{"compound": "anatase TiO2:Gd,F (1 Gd replacing Ti, 1 F replacing O, 8-formula-unit cell)", "system": "most stable configuration found, cell and ions fully relaxed, Cm symmetry", "method": "r²SCAN+rVV10", "remark": "not checked against measurements", "mean distance between titanium and its coordinating neighbours [Å]": 1.937, "Ti-site ECoN": 5.8, "mean distance between gadolinium and its coordinating neighbours [Å]": 2.247, "Gd-site ECoN": 5.7}
{"compound": "InGaZnO4 with an amorphous structure", "system": "Ga atom (bonded to 5 O; 3.87 Å from the defect) at an O vacancy (charge 0; the missing O was bonded to 1 In, 1 Ga and 1 Zn; nearest metals In at 1.6 Å, Ga at 1.7 Å, Zn at 2.2 Å, Zn at 3.0 Å and Ga at 3.6 Å)", "method": "r²SCAN", "remark": "not checked against measurements; a learned potential made the glass; with the core hole its sign may differ", "initial-state Ga 1s binding energy relative to the average for gallium in the defect-free film [eV]": 0.46, "initial-state Ga 1s core-level binding energy shift relative to the same atom in the defect-free structure [eV]": -0.01}
{"compound": "regular Si-N bond near the interface of nitrided SiO2 on Si(001)", "system": "1.5 Å into the amorphous SiO2 from interface 1, total charge 0, reaction: Si-N + H2O → Si-OH + H-N", "method": "r²SCAN+rVV10 + transition-state theory with a kT/h prefactor", "remark": "one path at one site in one model; not checked against measurements", "common logarithm of the forward rate coefficient in s⁻¹, with zero-point correction, at 125 °C": -0.9, "common logarithm of the forward rate coefficient in s⁻¹, with zero-point correction, at 400 °C": 5.0, "log10 of the reverse-reaction rate per second with zero-point vibrational energy correction, 125 °C": 1.5, "log10 of the reverse-reaction rate per second with zero-point vibrational energy correction, 400 °C": 6.4}
{"compound": "(101) face of alpha-cristobalite SiO2 carrying 4.9 hydroxyls per square nanometre as single silanols", "system": "adsorbed product of the step O-Zr(NMe2)3* + NH3 → O-Zr(NH2)(NMe2)2* + HNMe2 (earlier: Zr(NMe2)4 binds at O-H and loses NMe2 as HNMe2), 0.61 nm⁻² coverage", "method": "r²SCAN on r²SCAN+rVV10 geometries", "remark": "the product may have lower forms", "ΔE_vac (adsorbate-covered minus adsorbate-free surface) [eV]": -0.47}
{"compound": "Mo(NtBu)2(NMe2)2 adsorbed on bare Mo(110)", "system": "coverage 0.65 per nm², reacted: split into MoC10H24N3 (on Mo) and C2H6N (on Mo), 1 Mo-N bond opened", "method": "r²SCAN+rVV10", "remark": "this method missed its lab check; other products may be lower", "energy of reactive adsorption from the gas phase, negative for exothermic adsorption [eV]": -5.98}
{"compound": "reaction Ta(HI)N* → TaN* + HI* on N-terminated ε-TaN(10-11)", "method": "harmonic transition-state theory on r²SCAN+rVV10//rev-vdW-DF2", "remark": "the same calculation in rev-vdW-DF2 missed its lab check on barriers; the saddle is mainly another motion than the bond's breaking; further bonds break past the saddle", "log10 k_fwd (s⁻¹) at 200 °C": 8.1, "log10 k_fwd (s⁻¹) at 300 °C": 9.0, "log10 k_fwd (s⁻¹) at 400 °C": 9.6, "log10(k_rev/s⁻¹) at 300 °C, per site at unit coverages": 6.3}
{"compound": "H-loss channel forming ScH2⁻ in DEA to gaseous ScH3", "method": "PBE0-D3(BJ)//ωB97X-D3(BJ)", "remark": "not checked against measurements", "thermochemical onset at 0 K [eV]": 2.07}
{"compound": "3-atom Ir cluster on CH3-terminated Si(111), with one CH3 per top-layer Si atom", "system": "unreacted on the surface", "method": "rev-vdW-DF2", "remark": "the same calculation in r2SCAN+rVV10 missed its lab check; may include a change of the surface itself; rests on an intact structure that is metastable against reacting with the surface; the flat form may be barely stable, or a saddle", "energy of the heaped or upright form less the flat-lying form [eV]": -0.48}